| Crystal | System | Theory | Remark | Thermochemical threshold energy at 0 K [eV] |
|---|---|---|---|---|
| gas-phase dissociative electron attachment e⁻ + Mo(NtBu)(OH) → Mo(NtBu) + OH⁻ | - | r2SCAN-D4//ωB97X-D3(BJ) | not checked against measurements; a ground state's spin is unsure | 3.79 |
| electron attachment to an isolated Si2HCl5 molecule with dissociation into neutral SiCl3 and the SiHCl2⁻ anion | parent molecule: pentachlorodisilane | r2SCAN-D4//ωB97X-D3(BJ) | not checked against measurements | 0.85 |
| the gas-phase ion-pair formation e⁻ + n-C4F9 → n-C3F7⁺ + CF2⁻ + e⁻ | parent molecule: nonafluorobutyl radical | PBE0-D3(BJ)//ωB97X-D3(BJ) | not checked against measurements | 11.20 |
| process e⁻ + HfCl4(PH3) → HfCl4⁻ + PH3 (DEA, gas phase) | - | PBE0-D3(BJ)//ωB97X-D3(BJ) | not checked against measurements | -0.67 |
| the gas-phase dissociative electron attachment e⁻ + TeS2 → TeS⁻ + S | - | B2GP-PLYP-D3(BJ)//ωB97X-D3(BJ) | not checked against measurements | 0.61 |
| the gas-phase dissociative ionization e⁻ + GeMe2F → GeMeF + CH3⁺ + 2 e⁻ | - | CCSD(T)//ωB97X-D3(BJ) | not checked against measurements | 11.43 |
| gas-phase dissociative ionization e⁻ + Ru(CO)4(NCMe) → Ru(CO)4 + MeCN⁺ + 2 e⁻ | NCMe: acetonitrile | B2GP-PLYP-D3(BJ)//ωB97X-D3(BJ) | not checked against measurements | 12.99 |
| gas-phase dissociative electron attachment e⁻ + HfEt(NMe2) → Hf(NMe2) + C2H5⁻ | - | B2GP-PLYP-D3(BJ)//ωB97X-D3(BJ) | not checked against measurements; the spin-orbit correction may lower a closed shell slightly too much | 3.15 |
| gas-phase electron-impact dissociative ionization GeCl3(NH2) + e⁻ → Cl⁺ + GeCl2(NH2) + 2e⁻ | - | ωB97M-V//ωB97X-D3(BJ) | not checked against measurements | 16.84 |
| the gas-phase dissociative ionization e⁻ + AlMe2(OEt) → AlMe(OEt) + CH3⁺ + 2 e⁻ | - | B2GP-PLYP-D3(BJ)//ωB97X-D3(BJ) | not checked against measurements | 13.22 |
| electron-induced heterolytic cleavage C4F10 → CF3CFCF2CF3⁺ + F⁻ with isomerization of the cation in the gas phase | parent molecule: decafluorobutane | ωB97M-V//ωB97X-D3(BJ) | not checked against measurements | 10.94 |
| gas-phase ion-pair formation e⁻ + SiH2(NMe2)2 → SiH2(NMe2)⁺ + NMe2⁻ + e⁻ | - | B2GP-PLYP-D3(BJ)//ωB97X-D3(BJ) | not checked against measurements | 9.66 |
| AlCl⁺ + NH2⁻ channel in the electron-impact ion-pair dissociation of gas-phase AlCl(NH2) | - | r2SCAN-D4//ωB97X-D3(BJ) | not checked against measurements | 11.09 |
| F⁻ + BiF⁺ ion-pair channel of gas-phase BiF2 under electron impact | - | PBE0-D3(BJ)//ωB97X-D3(BJ) | not checked against measurements | 8.92 |
| electron-impact cracking of TaHCl2 gas to TaHCl⁺ + Cl + 2e⁻ | - | PBE0-D3(BJ)//ωB97X-D3(BJ) | not checked against measurements | 12.72 |
| gas-phase ion-pair formation e⁻ + In(C5Me5) → In⁺ + C5Me5⁻ + e⁻ | - | ωB97M-V//ωB97X-D3(BJ) | not checked against measurements | 7.33 |
| gas-phase dissociative electron attachment e⁻ + GaMe2(NHtBu) → GaMe2 + NHtBu⁻ | - | PBE0-D3(BJ)//ωB97X-D3(BJ) | not checked against measurements | 2.94 |
| gas-phase ion-pair formation e⁻ + SnH3(NHtBu) → SnH3⁻ + NHtBu⁺ (rearranged) + e⁻ | - | B2GP-PLYP-D3(BJ)//ωB97X-D3(BJ) | not checked against measurements | 6.02 |
| electron-impact cracking of COF2 gas to FCO⁺ + F + 2e⁻ | - | r2SCAN-D4//ωB97X-D3(BJ) | not checked against measurements | 14.65 |
| the gas-phase ion-pair formation e⁻ + SiH2(OH) → SiH2⁺ + OH⁻ + e⁻ | - | PBE0-D3(BJ)//ωB97X-D3(BJ) | not checked against measurements | 11.67 |
| gas-phase dissociative electron attachment e⁻ + Si(GeH3)(OMe)3 → Si(GeH3)(OMe)2 + OCH3⁻ | - | r2SCAN-D4//ωB97X-D3(BJ) | not checked against measurements | 3.32 |
| gas-phase ion-pair formation e⁻ + Ti(OMe) → Ti⁺ + OCH3⁻ + e⁻ | - | CCSD(T)//ωB97X-D3(BJ) | not checked against measurements; a ground state's spin is unsure | 9.43 |
| gas-phase electron-impact dissociative ionization CoCl(CO)2 + e⁻ → Cl⁺ + Co(CO)2 + 2e⁻ | - | CCSD(T)//ωB97X-D3(BJ) | not checked against measurements | 16.57 |
| reaction FeO(OH)2(g) + e⁻ → FeO(OH)⁺(g) + OH(g) + 2e⁻ | - | B2GP-PLYP-D3(BJ)//ωB97X-D3(BJ) | not checked against measurements; spin-contaminated; an electronic state is unsure | 12.47 |